First-principles data

HSE06 on r2SCAN geometries predicts that slip by 1/2[1-10] on (111) in SiC (carborundum) (F-43m) (in the shuffle set, with 10×10²⁰ free holes per cm³) (remark: not checked against measurements) has an unstable stacking energy, atoms relaxed laterally as well as along the fault normal of 3720 mJ/m².